Task: estimate the DD-r2SCAN result for sulfur at the oxygen position neighboring zirconium at the hafnium position in monoclinic hafnium oxide (ground-state configuration in each charge state) (remark: the supercell may bias an open shell's anisotropy; not checked against measurements).
Answer: strain derivative of the defect formation energy, dE_f/dε, for biaxial tension in the (001) plane, q = -1, EF at the VBM -333 meV/% and linear coefficient of E_f(ε) for uniaxial stress in the [100] direction, ε > 0 in tension, charge state -1, εF at the VBM -73 meV/%

Q: What does HSE06 give for carbon at the nitrogen position neighboring carbon at the nitrogen position in sinoite (disilicon dinitride oxide) (ground-state configuration in each charge state) (remark: the supercell may bias an open shell's anisotropy; not checked against measurements)?
A: The formation energy sensitivity to equibiaxial tensile strain in the (001) plane for the defect with charge 0, ∂E_form/∂ε is -97 meV/% and the dE_f/dε (uniaxial stress ∥ [100], tensile ε > 0, q = 0) is -15 meV/%.

Q: What does HSE06 give for Au on Sn's site in rutile SnO2 (P42/mnm) (in its lowest form at each charge) (remark: the spin is unsure; the supercell may bias an open shell's anisotropy; not checked against measurements)?
A: The strain derivative of the defect formation energy, dE_f/dε, for biaxial tension in the (001) plane, q = -1, EF at the VBM is -70 meV/% and the linear coefficient of E_f(ε) for uniaxial stress in the [100] direction, ε > 0 in tension, charge state -1, εF at the VBM is -15 meV/%.

Q: What does r2SCAN give for cobalt at the hafnium position in zircon-type hafnium silicate (ground-state configuration in each charge state) (remark: the supercell may bias an open shell's anisotropy; not checked against measurements)?
A: The strain derivative of the defect formation energy, dE_f/dε, for biaxial tension in the (001) plane, q = -1, EF at the VBM is 137 meV/%, the dE_f/dε for uniaxial stress ∥ [100] (ε > 0 in tension, q = -1, EF = E_VBM, min. over orientations) is 44 meV/% and the upper limit over orientations of the formation energy vs. tensile strain slope, uniaxial stress along [100], charge -1, Fermi energy at the valence band edge is 86 meV/%.

Q: What does r2SCAN give for germanium at the silicon position neighboring nitrogen at the oxygen position in α-quartz silica (ground-state configuration in each charge state) (remark: the supercell may bias an open shell's anisotropy; not checked against measurements)?
A: The strain derivative of the defect formation energy, dE_f/dε, for biaxial tension in the (001) plane, q = +1, EF at the VBM is -6 meV/%, the dE_f/dε for uniaxial stress ∥ [100] (ε > 0 in tension, q = +1, EF = E_VBM, min. over orientations) is -19 meV/% and the upper limit over orientations of the formation energy vs. tensile strain slope, uniaxial stress along [100], charge +1, Fermi energy at the valence band edge is 7 meV/%.

Q: What does DD-r2SCAN give for calcium at the aluminum position neighboring yttrium at the aluminum position in α-alumina (R-3c) (ground-state configuration in each charge state) (remark: the supercell may bias an open shell's anisotropy; not checked against measurements)?
A: The formation energy sensitivity to equibiaxial tensile strain in the (001) plane for the defect with charge 0, ∂E_form/∂ε is -855 meV/%, the dE_f/dε for uniaxial stress ∥ [100] (ε > 0 in tension, q = 0, min. over orientations) is -336 meV/% and the strain derivative of the defect formation energy for uniaxial stress along [100] (tensile strain positive), charge state 0, maximum over defect orientations is -278 meV/%.

Task: estimate the r2SCAN result for aluminum at the magnesium position neighboring boron at the magnesium position in rock-salt magnesium oxide (ground-state configuration in each charge state) (remark: the supercell may bias an open shell's anisotropy; not checked against measurements).
Answer: (dE_f/dε_∥)_min over orientations, (001) biaxial strain, tension positive, q = +1, EF = E_VBM 24 meV/%, biaxial strain coefficient of the defect formation energy ((001) plane, tensile positive), highest value over all orientations, charge state +1, Fermi energy at the valence-band edge 42 meV/%, dE_f/dε for uniaxial stress ∥ [110] (ε > 0 in tension, q = +1, EF = E_VBM, min. over orientations) -32 meV/% and upper limit over orientations of the formation energy vs. tensile strain slope, uniaxial stress along [110], charge +1, Fermi energy at the valence band edge 72 meV/%

Task: estimate the HSE06 result for magnesium at the hafnium position neighboring an oxygen vacancy in ordered Hf0.5Zr0.5O2 (Pc) (ordered alloy, ground-state structure in each charge state) (remark: the supercell may bias an open shell's anisotropy; not checked against measurements).
Answer: strain derivative of the defect formation energy, dE_f/dε, for biaxial tension in the (001) plane, q = -1, EF at the VBM 29 meV/% and linear coefficient of E_f(ε) for uniaxial stress in the [100] direction, ε > 0 in tension, charge state -1, εF at the VBM 42 meV/%

Task: estimate the r2SCAN result for chlorine at the oxygen position neighboring fluorine in an interstitial position in monoclinic zirconia (P21/c) (ground-state configuration in each charge state) (remark: the supercell may bias an open shell's anisotropy; not checked against measurements).
Answer: strain derivative of the defect formation energy, dE_f/dε, for biaxial tension in the (001) plane, q = -1, EF at the VBM -163 meV/% and linear coefficient of E_f(ε) for uniaxial stress in the [100] direction, ε > 0 in tension, charge state -1, εF at the VBM -57 meV/%